{"formula": "In2AgNi2(11-20) surface", "sg": "P3m1, #156", "case": "6.4 Å thick layer", "xc": "HSEsol", "density of states within about 0.2 eV of the Fermi energy [states/eV per atom]": 0.442}
{"formula": "NiTaB(001) surface", "sg": "Cmcm, #63", "case": "6.1 Å thick layer", "xc": "r2SCAN", "remark": "doubtful", "density of states within about 0.2 eV of the Fermi energy [states/eV per atom]": 0.729}
{"formula": "SrPdP", "sg": "P-6m2", "case": "(11-20) surface, 10.2 Å film", "xc": "HSE06", "density of states within about 0.2 eV of the Fermi energy [states/eV per atom]": 0.419}
{"formula": "InIr2Nb2(100) surface", "sg": "P4/mbm, #127", "case": "11.5 Å thick layer", "xc": "r²SCAN+D3(BJ)+SOC", "density of states within about 0.2 eV of the Fermi energy [states/eV per atom]": 0.718}